* chromium–technetium neutral-atom pair in isolation, lowest electronic state found, relative to the separate atoms: scalar-relativistic MP2 (remark: not checked against measurements) interaction energy (0.3 Å apart) 6933.1 eV, interaction energy (0.35 Å apart) 4625.6 eV, interaction energy (0.4 Å apart) 3222.8 eV, interaction energy (0.45 Å apart) 2313.0 eV, interaction energy (0.5 Å apart) 1694.8 eV, interaction energy (0.6 Å apart) 957.9 eV
* an isolated pair of neutral Sn and Pb atoms, lowest electronic state found, relative to the separate atoms: scalar-relativistic ωB97M-V (remark: not checked against measurements; lacks spin-orbit coupling, which matters here) interaction energy (2 Å apart) 3.365 eV, interaction energy (2.2 Å apart) 0.193 eV, interaction energy (2.4 Å apart) -1.266 eV
* gallium–krypton neutral-atom pair in isolation, lowest electronic state found, relative to the separate atoms: scalar-relativistic r²SCAN (remark: not checked against measurements) interaction energy (0.6 Å apart) 1015.5 eV, interaction energy (0.7 Å apart) 570.5 eV, interaction energy (0.8 Å apart) 329.1 eV, interaction energy (0.9 Å apart) 201.2 eV, interaction energy (1 Å apart) 129.1 eV, interaction energy (1.1 Å apart) 85.59 eV
* niobium–tantalum neutral-atom pair in isolation, lowest electronic state found, relative to the separate atoms: scalar-relativistic CCSD(T) (remark: not checked against measurements) interaction energy (0.9 Å apart) 353.4 eV, interaction energy (1 Å apart) 211.2 eV